Simulation summary

PET-OMat-S (machine-learned potential) gives CoPdSn2 in #164 a volume of 18.9 Å³/atom.
PET-OMat-S (machine-learned potential) gives CsCl-type FeSi a volume of 10.5 Å³/atom.
PBEsol predicts that AcSeBr in P4/nmm has a volume of 32.9 Å³/atom.
r²SCAN gives Ta3W2Ti in Cmm2 a volume of 17.1 Å³/atom.
SOGGA11 gives W2NbSb in P42/mmc a volume of 17.5 Å³/atom.
mBEEF predicts that GaAl2N3 in P3m1 (at 3 GPa) has a volume of 10.5 Å³/atom.
HSE06 predicts that Hf2Pb in Cmcm has a volume of 22.5 Å³/atom.
MS-PBEl gives RaAgSF in #129 a volume of 22.7 Å³/atom.